cubic carbon (No. 227), B_C at the ISF on the (111) plane, 0 charge state, dopant plus its carrier as at high doping levels, with respect to its bulk site
functional: r²SCAN (VASP)
remark: not checked against measurements
relative energy of the site with local hexagonal stacking at a distance of 0.3 Å from the middle of the fault: -0.201 eV
relative energy of the site with local hexagonal stacking at a distance of 1.8 Å from the middle of the fault: -0.142 eV
segregation energy in a cubic-stacked layer 2.3 Å from the fault centre: -0.100 eV
segregation energy in a cubic-stacked layer 3.9 Å from the fault centre: -0.028 eV
segregation energy in a cubic-stacked layer 10.1 Å from the fault centre: 0.000 eV

hexagonal cadmium selenide (No. 186), S solute atom at an Se lattice site near the I2 SF on (0001), charge q = 0, vs. the same site in the bulk crystal
functional: PBEsol on rescaled r²SCAN geometries (VASP)
remark: not checked against measurements
site energy E$_{site}$ in cubic (ABC) stacking at a distance of 0.4 Å from the central plane of the fault in the anion-face direction: 0.005 eV
E$_{seg}$ (cubic stacking, 3.1 Å from the fault midplane toward the cation face): 0.005 eV
site energy E$_{site}$ in hexagonal (ABA) stacking at a distance of 4.0 Å from the central plane of the fault in the anion-face direction: 0.001 eV

cubic molybdenum (No. 229), Bi solute atom at the (110) surface, unreconstructed vicinal (5 4 -1) surface, steps along [1-11], terrace width 11.5 Å, one Bi per 8.1 Å of step length, relative to Bi substituting for a surface-layer Mo atom at the terrace center
functional: DFT (PBEsol)
remark: not checked against measurements
E$_{site}$ (solute replacing Mo at the step edge): -0.56 eV
energy of the adatom site at the step, with the extra Mo atom at its bulk chemical potential: -0.57 eV
site energy as a terrace adatom (extra Mo atom referenced to the bulk): 0.04 eV

cubic boron phosphide (No. 216), Ga_B at the (111) CTB, rotation twin boundary, defect charge 0, with respect to the same defect in the bulk
functional: r²SCAN (VASP)
remark: not checked against measurements
site energy E$_{site}$ in hexagonal (ABA) stacking at a distance of 1.0 Å from the central plane of the fault in the anion-face direction: -0.123 eV
E$_{seg}$ (cubic stacking, 1.6 Å from the fault midplane toward the cation face): -0.073 eV
site energy E$_{site}$ in cubic (ABC) stacking at a distance of 3.6 Å from the central plane of the fault in the anion-face direction: 0.020 eV
E$_{seg}$ (cubic stacking, 4.3 Å from the fault midplane toward the cation face): 0.006 eV
E$_{seg}$ (cubic stacking, 6.9 Å from the fault midplane toward the cation face): 0.001 eV